DFT results

Mn4PtCo3 (space group Im-3m) by PET-OMat-S (machine-learned potential) => longitudinal sound speed in the polycrystalline material 5.693 km/s, transverse wave speed cT in a polycrystalline solid 2.892 km/s, Debye temperature ΘD from the average sound velocity 414.6 K
ordered Ba0.5Ca1.5BeN2 (space group Amm2) by PBEsol => longitudinal sound speed in the polycrystalline material 5.710 km/s, transverse wave speed cT in a polycrystalline solid 2.802 km/s, Debye temperature ΘD from the average sound velocity 373.9 K
half-Heusler SnAlLi by AM05 => longitudinal sound speed in the polycrystalline material 4.903 km/s, transverse wave speed cT in a polycrystalline solid 2.992 km/s, Debye temperature ΘD from the average sound velocity 351.2 K
Au4SnIn (space group Cmmm) by PBEsol => longitudinal sound speed in the polycrystalline material 3.069 km/s, transverse wave speed cT in a polycrystalline solid 1.163 km/s, Debye temperature ΘD from the average sound velocity 147.0 K